Simulation summary

According to HSE06, the fluorine–phosphorus complex (F_i–P_Si) in α-quartz silica (charge +1, spin 1/2, about C1 symmetry, nucleus: O with 2 Si at 1.60 to 1.63 Å, 2.41 Å from the atom with the most spin) (remark: HSE06, which gave the structure, may spread the hole too far) has a l = 1 component of the spin population in the atom's PAW sphere of 0.013 electrons.
According to HSE06, the nitrogen–aluminum complex (N_O–Al_Hf) in monoclinic hafnia (P21/c) (charge -1, spin 1/2, on the O site with 3 Hf at a mean 2.08 Å, about C1 symmetry, nucleus: O with 3 Hf at 2.03 to 2.14 Å, 2.95 Å from the atom with the most spin) (remark: this charge is never the stable one) has a l = 1 component of the spin population in the atom's PAW sphere of 0.017 electrons.